Computed values

Q: What does B3LYP-D4/C-PCM give for the first transition state in the aqueous cleavage of the Si-O bond of Si(OH)3-OPO(OH)2 (a cluster model of phosphosilicate glass) by HF with H3PO4 (3 further explicit waters, etchant at 1 mol/L, its parts already together, associative path; at this point: Si-F forms and 2 H transfers)?
A: The Si–O distance to the leaving group is 1.647 angstrom, the imaginary frequency magnitude is 172 cm-1, the forming Si–F bond distance is 2.162 angstrom and the ∠(forming bond, bond to LG) is 84 °.

Q: What does DD-PBE0 on HSE06 geometries give for the scandium–zirconium complex (Sc_Hf–Zr_Hf) in hafnium oxide (Pca2_1) (charge 0, spin 1/2, about C1 symmetry, nucleus: Hf with 7 O at 2.03 to 2.24 Å, 2.24 Å from the atom with the most spin) (remark: the electron may be partly the host's own; the isotropic part lacks core polarization)?
A: The ¹⁷⁷Hf isotropic hyperfine parameter a_iso is -15.1 MHz and the ¹⁷⁷Hf anisotropic hyperfine parameter b (A∥ = a + 2b) is 0.30 MHz.

Q: What does harmonic transition-state theory on RPBE//rev-vdW-DF2 give for the reaction Ni(Me-amd)2* + H* → Ni(Me-amd)* + HMe-amd* on Ni/Si-terminated NiSi(111) precovered with 2.6 H per nm² (1.54 nm² cell, HMe-amd: N,N'-dimethylacetamidine, Me-amd: N,N'-dimethylacetamidinate) (remark: the layer rearranges into a higher form than its reference, and a lower one may exist; may be too fast, as any rise to the separated fragments isn't counted)?
A: The log10 k_fwd (s⁻¹ per site, unit coverages) at 200 °C is 1.9, the log10 k_fwd (s⁻¹ per site, unit coverages) at 300 °C is 3.9 and the log10 k_fwd (s⁻¹ per site, unit coverages) at 400 °C is 5.3.

Q: What does DD-r2SCAN give for an aluminum dopant on a silicon site neighboring a vanadium dopant on a silicon site in 4H-silicon carbide (P6_3mc) (energetically preferred configuration in each charge state) (remark: the pair may not be bound; not checked against measurements)?
A: The trap level Et − Ev (−/2−) is 2.68 eV, the dε(-1/-2)/dP, referenced to the VBM is 17 meV/GPa and the d(EC − ET)/dp, -1/-2 level is -14 meV/GPa.

Q: What does ωB97M-V/SMD//B3LYP-D4 give for Si-O bond cleavage in Si(OH)3-OH by HF in aqueous solution (associative attack at 1 molar etchant, with 4 more water molecules included explicitly) (remark: this method missed its lab check)?
A: The relative electronic energy of the pre-reactive complex (separated reactants set to zero) is -44.6 kJ/mol, the ΔE‡_el (separated reactants → TS1, Si-F bond formation) is -12.2 kJ/mol, the electronic energy of INT1 (adduct) relative to the isolated reactants is -39.2 kJ/mol, the electronic energy of the second saddle point (H transfer) relative to the separated-reactant asymptote is -40.0 kJ/mol, the ΔE_elec of INT2 (adduct) vs. separated reactants is -57.0 kJ/mol and the E_elec(TS3, Si–O cleavage) − ΣE_elec(isolated reactants) is -41.0 kJ/mol.

Q: What does r2SCAN+rVV10 give for the etch step *Ga + *SbH2 + HF(g) → *Ga-F + SbH3(g) (HF turning SbH2 into SbH3; once the site has reacted with 2 HF) on (110)-oriented GaSb with a clean surface (cell area 1.58 nm²) (remark: the reference surface relaxed to a lower form)?
A: The zero-point energy correction to the activation barrier, relative to the adsorbed state is -0.15 eV, the zero-point correction to the apparent activation barrier, measured from the separated reactants is -0.06 eV, the ZPVE correction to the adsorption energy before reaction is 0.09 eV and the zero-point energy correction to the reaction energy, from separated reactants to separated products is -0.05 eV.

Q: What does LAK with a full core hole on r2SCAN geometries give for an O atom (neighbours Zn at 1.96 Å (which has 4 O), Zn at 1.98 Å (4 O), Zn at 2.02 Å (4 O), Zn at 2.09 Å (5 O)) in a-Ga-Zn-O (cation ratio Ga:Zn = 1:1) (defect-free quenched configuration #2, spectral broadening 1 eV, measured ZnO peak used as the energy calibration standard) (remark: such values missed their lab check; a learned potential made the glass)?
A: The O K-edge XANES onset energy at σ = 0.25 Mb is 532.13 eV, the O K-edge XAS centroid (528–548 eV) is 538.30 eV, the position of the 1st of 2 absorption peaks at the O K edge is 533.8 eV and the O K-edge photoabsorption peak location (no. 2 of 2) is 537.7 eV.

Q: What does PBEsol ΔSCF on HSE06 geometries give for an As atom (bonded to 2 Ga at 2.48 to 2.54 Å and 1 As at 2.48 Å; 0.0 Å from the defect's centre; 1.2 Å into the GaAs from the interface) at an As dangling bond (backed by two Ga and one As) (charge -1; 1.2 Å into the GaAs from the interface) in a stack of Al2O3 on As-terminated GaAs(001) (remark: atoms' shifts narrowly missed their lab check; one small model of the interface)?
A: The As 3d CLS vs. the same atom with the defect absent is -1.13 eV, the initial-state term of ΔEB(As 3d) relative to the same atom in the defect-free model is -0.98 eV and the core-hole screening contribution to the As 3d shift with respect to the same atom in the absence of the defect is -0.15 eV.

Task: estimate the harmonic transition-state theory on r2SCAN+rVV10//rev-vdW-DF2 result for the reaction NH3* + Cl* → NH2* + HCl* on Al/Ru-terminated RuAl(110) (remark: the same calculation in rev-vdW-DF2 missed its lab check on barriers; the slab's lower magnetic state isn't used).
Answer: log10 k_fwd (s⁻¹ per site, unit coverages) at 200 °C -4.5, log10 k_fwd (s⁻¹ per site, unit coverages) at 300 °C -1.5, log10 k_fwd (s⁻¹ per site, unit coverages) at 400 °C 0.6 and log10 kb (s⁻¹ per site, unit coverages) at 300 °C 10.6

Task: estimate the HSE06 on r2SCAN+rVV10 geometries result for anion-doped polar o-Hf0.5Zr0.5O2 with 3.12% of the anion sites occupied by N and 1.56% of the O sites vacant as charge compensation (in-plane lattice fixed to the polar phase's (111) plane at 0% biaxial strain, most stable orientation of this phase, one Hf16Zr16O61N2 special quasirandom structure) (remark: not checked against measurements).
Answer: energy of the highest filled state with respect to the polar Pca2_1 film's, with the anions as the alignment reference 0.00 eV and anion-aligned conduction band edge, with the polar Pca21 film's conduction band edge as zero 0.00 eV

Q: What does HISS give for interstitial Si near the interface of HfO2/SiO2 on Si(001) (2.5 Å into the amorphous HfO2 from interface 2, the first interface of SiO2 with HfO2, bonded to 1 Hf + 3 O at charge +2, bonded to 1 Hf + 3 O at charge 0) (remark: one site in one model; a metastable level in HSE06; not converged with the cell's size; the same calculation in HSE06 missed its lab check)?
A: The ε(+1/0) − E_VBM, Si is 1.24 eV.

Q: What does HSE06 on r2SCAN+rVV10 geometries give for polar orthorhombic (Pca21) HfO2 with Sc on 3.12% of the cation sites and H on 1.56% of the anion sites (stress-free, one quasi-random Hf31ScO63H cell, uniform polarization reversal with the polar and spacer layers swapping roles) (remark: not checked against measurements; may be too low, as this method's own top may lie elsewhere; another path to the same state is lower)?
A: The switching barrier Eb is 53.9 meV per formula unit.